First-principles data

Task: estimate the r2SCAN+rVV10 with HSE06 band edges result for GdAlO3(001) covered by Bi2Se3O10(100) (remark: 4f levels left out; this method missed its lab check).
Answer: E_c(Bi2Se3O10) - E_c(GdAlO3) -2.93 eV

Task: estimate the r2SCAN+rVV10 with HSE06 band edges result for PbSe(100) covered by SrTiO3(100) (remark: this method missed its lab check).
Answer: E_c(SrTiO3) - E_c(PbSe) 0.49 eV

Task: estimate the r2SCAN+rVV10 result for AlInAs2(001) [zincblende (100)] covered by MgGeP2(001) (remark: not checked against measurements).
Answer: E_c(MgGeP2) - E_c(AlInAs2) 0.08 eV

Q: What does DFT-HSE06 give for SiGe(110) covered by CuAlSe2(110) (remark: not checked against measurements)?
A: The E_c(CuAlSe2) - E_c(SiGe) is 0.21 eV.

Q: What does r2SCAN+rVV10 with HSE06 band edges give for Bi2Sn2O7(110) covered by PbS(110) (remark: this method missed its lab check)?
A: The E_c(PbS) - E_c(Bi2Sn2O7) is -0.26 eV.

Task: estimate the r2SCAN+rVV10 with HSE06 band edges result for Bi2Te2Se(0001) covered by Cs2TeBr6(111) (remark: this method missed its lab check).
Answer: E_c(Cs2TeBr6) - E_c(Bi2Te2Se) 1.25 eV

Task: estimate the r2SCAN+rVV10 with HSE06 band edges result for PbS(111) covered by Na2Se(111) (remark: this method missed its lab check).
Answer: E_c(Na2Se) - E_c(PbS) 1.37 eV

Task: estimate the r2SCAN+rVV10 with HSE06 band edges result for Bi2O2Se(101) covered by hexagonal ZnS(10-10).
Answer: E_c(ZnS) - E_c(Bi2O2Se) 1.58 eV

Task: estimate the r2SCAN+rVV10 with HSE06 band edges result for Mg3BN3(10-10) covered by PbS(111) (remark: this method missed its lab check).
Answer: E_c(PbS) - E_c(Mg3BN3) -1.52 eV

Q: What does r2SCAN+rVV10 with HSE06 band edges give for Cs2PtCl6(111) covered by CrGeTe3(0001) (remark: this method missed its lab check)?
A: The E_c(CrGeTe3) - E_c(Cs2PtCl6) is -0.28 eV.

Q: What does r2SCAN+rVV10 with HSE06 band edges give for BiGaO3(001) covered by Bi2GeO5(100) (remark: this method missed its lab check)?
A: The E_c(Bi2GeO5) - E_c(BiGaO3) is -0.66 eV.

Task: estimate the r2SCAN+rVV10 with HSE06 band edges result for Bi2SiO5(110) covered by BaSrTi2O6(100) [perovskite (110)] (remark: this method missed its lab check).
Answer: E_c(BaSrTi2O6) - E_c(Bi2SiO5) -0.95 eV

Q: What does DFT-HSE06 give for AlP(110) covered by Ge(110) (remark: this method missed its lab check)?
A: The E_c(Ge) - E_c(AlP) is 0.18 eV.

Q: What does r2SCAN+rVV10 with HSE06 band edges give for CaB2O4(001) covered by BiInO3(010)?
A: The E_c(BiInO3) - E_c(CaB2O4) is -2.32 eV.

Task: estimate the r2SCAN+rVV10 with HSE06 band edges result for PbSe(100) covered by cubic CdS(110) (remark: this method missed its lab check).
Answer: E_c(CdS) - E_c(PbSe) 0.49 eV

Task: estimate the r2SCAN+rVV10 with HSE06 band edges result for P212121 Ag2SiO3(011) on Fm-3m PbSe(110) (remark: this method missed its lab check).
Answer: E_c(Ag2SiO3) - E_c(PbSe) 0.47 eV